First-principles data

Crystal & System & Method & Remark & Result \\
\hline
zincite (zinc oxide) & Ge-on-Zn substitution, charge +2, atom: Zn with 4 O at 1.93 to 2.11 Å, 3.3 Å from the defect & HSE06 ΔSCF on r2SCAN geometries & such values missed their lab check, which had only other elements & core-level Zn 2p binding-energy shift (relative to the perfect crystal) 1.10 eV \\
amorphous indium gallium zinc oxide with an atomic ratio of In:Ga:Zn = 2:1:2 & Zn atom (with a share of the trapped electrons; neighbours O at 1.97, 2.02 and 2.19 Å; nearest metal Ga at 2.55 Å; 1.58 Å from the defect) at an O vacancy (charge 0; the missing O was bonded to 1 In, 1 Ga and 1 Zn; nearest metals Ga at 1.5 Å, Zn at 1.6 Å, In at 2.2 Å, Zn at 3.3 Å and Zn at 3.4 Å) & r2SCAN ΔSCF & not checked against measurements; a learned potential made the glass & core-level Zn 2p binding-energy shift (relative to its element's mean in the defect-free film) 0.26 eV \\
amorphous In-Zn oxide (In:Zn = 1:5) & Zn atom (neighbours O at 1.90, 1.91 and 1.93 Å; nearest metal Zn at 3.09 Å; 2.34 Å from the defect) at an O vacancy (charge +2; the missing O was bonded to 4 Zn; nearest metals Zn at 1.9 Å, Zn at 2.3 Å, Zn at 2.3 Å, Zn at 2.6 Å and Zn at 3.1 Å) & LAK ΔSCF on r2SCAN geometries & not checked against measurements; a learned potential made the glass; without the cell's charged background, about 0.2 eV higher per unit of positive charge & core-level Zn 2p binding-energy shift (relative to its element's mean in the defect-free film) 0.64 eV \\
bilayer of a-Al2O3 on top of a-InGaZnO4 & Zn atom (bonded to 4 O at 1.93 to 2.09 Å; 2.1 Å from the defect's centre; 6.8 Å into the amorphous InGaZnO4 from the interface) at an O vacancy (charge +2; 6.4 Å into the amorphous InGaZnO4 from the interface) in a stack & r2SCAN ΔSCF on HSE06 geometries & atoms' shifts narrowly missed their lab check; one small model of the interface; includes a wider rearrangement of the stack; atoms move off their sites; the defect has rebonded away from its first site & core-level Zn 2p binding-energy shift (relative to the same atom without the defect) 0.83 eV \\